At the r2SCAN molecular dynamics level, the recoil ejection of N from the surface of bare β-Si3N4(10-10) (outermost N atom with 2 N-Si bonds to the surface, 10.2 eV recoil along the outward surface normal, 1.32 nm² cell, 0 K, single trajectory) shows a m(N) within the atomic spheres at t = 60.62 fs of 1.87 Bohr magnetons.

According to r2SCAN molecular dynamics, the recoil ejection of N from the surface of clean TiN(100) surface (kick 50° from the outward normal at a random open azimuth to the N atom, which has 5 N-Ti bonds to the surface and is outermost, 0.71 nm² cell at 0 K, one trajectory after a recoil of 12.61 eV) has a m(N) within the atomic spheres at t = 6.34 fs of 0.00 Bohr magnetons, a m(N) within the atomic spheres at t = 12.65 fs of 0.00 Bohr magnetons, a m(N) within the atomic spheres at t = 18.67 fs of 0.53 Bohr magnetons, a m(N) within the atomic spheres at t = 26.6 fs of 1.02 Bohr magnetons, a m(N) within the atomic spheres at t = 37.5 fs of 1.46 Bohr magnetons and a m(N) within the atomic spheres at t = 51.65 fs of 1.67 Bohr magnetons.